When Al2HfN3 (space group P3m1) is calculated with r²SCAN, the crystal density is 6.96 g/cm³, the cohesive energy is 6.32 eV/atom and the electronic density of states at the Fermi level N(EF) is 0.034 per eV per atom. When Ti2Co2NiCuIn2 (space group P-4m2) (double counting: fixed, bands: r2scan, kelvin: 600) is calculated with r2SCAN+DMFT at 600 K with a fixed double counting, paramagnetic, the largest long-lived local moment of the paramagnet along a single axis from dynamical mean-field theory is 0.44 μ_B. We ran r2SCAN+rVV10 on PtSnO (space group P21) and found that its volume is 15 Å3/atom. When CuTi2SbO6 (space group Cm) is calculated with r2SCAN+rVV10, the calculated lowest direct bandgap is 1.24 eV. We ran r²SCAN on Sc2LaGe3 (space group C2/c) and found that its ΔHf is -0.7 eV/atom. When Sc2MnBaS5 (space group Cmcm) is calculated with r²SCAN, the ΔHf is -2.0 eV/atom. We ran r2SCAN+rVV10 on SrBC2 (space group Pnma) and found that its total magnetic moment per atom is 0.0 μB per atom. We ran r²SCAN on Y3GeO7 (space group C222_1) (remark: the magnetic order is undecided) and found that its total magnetic moment per atom is 0.1 μB per atom. We ran r²SCAN on Ba3YInSb4 (space group C2/m) and found that its volume is 37 Å3/atom. We ran r²SCAN on CaMgRh2O5 (space group Pnnm) and found that its total magnetic moment per atom is 0.0 μB per atom. We ran r²SCAN on Ba7Cu3Nb4O21 (space group R3) and found that its shear elastic modulus is 75 GPa and its E is 190 GPa. When SnIn2S5 (space group Cm) is calculated with r2SCAN+rVV10, the ΔHf is -0.7 eV/atom.